Computed values

C2Mo3N2Nb (Pm), -1.6% biaxial strain in the (010) plane
functional: BLYP
D(E) averaged from about 0.2 eV below to about 0.2 eV above EF: 0.306 states/eV per atom
E(ε) − E(0): 12.39 meV/atom
average in-plane normal stress (+ tensile, − compressive): -11.30 GPa

AlGaNi2 (Fm-3m)
functional: MS2
D(E) averaged from about 0.2 eV below to about 0.2 eV above EF: 0.421 states/eV per atom
⟨vF⟩: 7.217 10⁵ m/s

Fe6GaSn (P4/mmm), at 5 GPa
functional: DFT (PBE)
D(E) averaged from about 0.2 eV below to about 0.2 eV above EF: 0.513 states/eV per atom
spin polarization near the Fermi level: -62.97 %
largest local magnetic moment (spin contribution): 2.332 μ_B

Zn2Ge (Fd-3m), on the lattice of Au2Ge
functional: DFT (PBEsol)
remark: doubtful
D(E) averaged from about 0.2 eV below to about 0.2 eV above EF: 0.362 states/eV per atom

La2GeMoN4 (P-6m2)
functional: DFT (PBEsol)
remark: doubtful
D(E) averaged from about 0.2 eV below to about 0.2 eV above EF: 0.285 states/eV per atom

CrSSe (P2/m)
functional: TPSS
remark: doubtful
D(E) averaged from about 0.2 eV below to about 0.2 eV above EF: 0.589 states/eV per atom

AuCuIn2 (P-3m1)
functional: revPBE+D3(BJ)
D(E) averaged from about 0.2 eV below to about 0.2 eV above EF: 0.424 states/eV per atom
⟨vF⟩: 10.07 10⁵ m/s

GePd4Si3 (Pm)
functional: r2SCAN+rVV10
D(E) averaged from about 0.2 eV below to about 0.2 eV above EF: 0.264 states/eV per atom

Al2Ti (Fm-3m)
functional: DFT (PBEsol)
D(E) averaged from about 0.2 eV below to about 0.2 eV above EF: 0.639 states/eV per atom
⟨vF⟩: 4.124 10⁵ m/s
Voigt–Reuss–Hill shear modulus: 8.71 GPa
Hill-averaged Young's modulus: 25.17 GPa
c11: 87.99 GPa
c12: 68.98 GPa

PtRu3 (Pm-3m), on the lattice of Fe3Pt
functional: DFT (PBEsol)
D(E) averaged from about 0.2 eV below to about 0.2 eV above EF: 0.839 states/eV per atom
⟨vF⟩: 6.842 10⁵ m/s
Voigt–Reuss–Hill shear modulus: 291.9 GPa
Hill-averaged Young's modulus: 743.5 GPa
c11: 819.2 GPa
c12: 412.2 GPa

CInTi2 (P63/mmc), +2.25% uniaxial strain along [11-20], other dimensions held
functional: DFT (PBEsol)
D(E) averaged from about 0.2 eV below to about 0.2 eV above EF: 0.315 states/eV per atom
E(ε) − E(0): 6.541 meV/atom
uniaxial stress (tension positive): 6.362 GPa

Nb2CS2, sheet, +2% uniaxial strain along a shortest lattice vector
functional: DFT-LDA
D(E) averaged from about 0.2 eV below to about 0.2 eV above EF: 0.283 states/eV per atom
E(ε) − E(0): 4.389 meV/atom
uniaxial stress as force per unit width (positive for tension): 4.171 N/m